{"compound": "AlB₂N₂P (100) surface", "space_group": "Imm2", "system": "4.0 Å thick layer", "method": "PBEsol", "electronic density of states near the Fermi level (within about 0.2 eV) [states/eV per atom]": 0.229}
{"compound": "delafossite LaCuO₂", "system": "V_La×, 32-atom simulation cell, with respect to the elemental phases", "method": "SevenNet-0 (machine-learned potential)", "defect formation enthalpy ΔH_f [eV]": 10.38}
{"compound": "ZrTa6", "space_group": "R-3", "method": "vdW-DF-cx", "volume [Å3/atom]": 18.3}
{"compound": "WMoSeTe₃", "space_group": "P3m1", "system": "V_Se×, 24-atom host supercell", "method": "rev-vdW-DF2", "average outward relaxation of the first-neighbor shell around the defect [Å]": -0.018, "displacement d_max of the most displaced host atom [Å]": 0.038}
{"compound": "CdZn3Te4", "space_group": "P3m1", "method": "HSE06@PBE", "theoretical max. energy gap near E_F [eV]": 1.784, "theoretical electronic gap between occupied and empty levels [eV]": 1.784}
{"compound": "HfWTi₂O₈", "space_group": "Pmm2", "system": "vanadium substitutional on titanium (site 1 of 2), sublattice concentration 1/4", "method": "HSE06", "total spin moment per cell [μ_B]": 5, "maximum local spin moment [μ_B]": 1.333}
{"compound": "elpasolite cesium sodium yttrium fluoride", "space_group": "Fm3̄m", "system": "Hᵢ×, 30-atom simulation cell, with respect to the elemental phases", "method": "PET-OMat-S+D3(BJ) (machine-learned potential)", "defect formation enthalpy ΔH_f [eV]": 2.31}
{"compound": "HfTiCSi (100) surface", "space_group": "Pmn2₁", "system": "9.1 Å thick layer", "method": "PBEsol", "workfunction [eV]": 3.37}